First-principles data

We ran r²SCAN on ZrCo4Si2 (No. 136) and found that its Bader volume averaged over Zr sites is 13.3 Å³, its Bader volume averaged over Co sites is 11.8 Å³ and its Bader volume averaged over Si sites is 14.0 Å³.
When Ag2PbNpCl8 (No. 2) is calculated with r²SCAN+rVV10, the hole effective density of states (Nv) at room temperature is 4.7e+19 cm^-3, the valence-band separation Ev1 − Ev2 within the VBM spin channel is 0.24 eV and the energy distance to the opposite-spin VBM is 0.15 eV.
We ran r²SCAN on Co2NiAl3 (No. 123) and found that its modulus of rigidity is 113 GPa, its modulus of elasticity in tension is 280 GPa, its Poisson's ratio σ is 0.24, its theoretical density is 6.17 g/cc, its bulk modulus B is 177 GPa and its universal anisotropy index (5G_V/GR + KV/KR − 6) is 0.58.
When LiInSi2O6 clinopyroxene is calculated with r²SCAN, the dNN(Si–O) is 1.60 angstrom, the dNN(Li–O) is 2.00 angstrom and the dNN(In–O) is 2.09 angstrom.
We ran r²SCAN on Hf3NiBe2Al3 (No. 189) and found that its reflectance at a wavelength of 450 nm is 56 %, its reflectance at a wavelength of 550 nm is 55 %, its reflectance at a wavelength of 633 nm is 57 % and its reflectance at a wavelength of 650 nm is 57 %.
When ScZr3 (No. 59) is calculated with r²SCAN, the heat of formation is 0.0 eV/atom.
We ran r²SCAN+rVV10 on Ca[B(OH)4]2 (P-1) and found that its bulk-to-shear modulus ratio is 1.75, its longitudinal wave velocity is 6.22 km s⁻¹, its sound velocity vT (shear mode) is 3.54 km s⁻¹, its average elastic wave velocity vm is 3.94 km s⁻¹, its Debye temperature is 599 K and its glass limit of κ_lat is 1.9 W/(m K).
We ran r²SCAN on BaRu2Ge2 (No. 139) and found that its heat of formation is -0.5 eV/atom.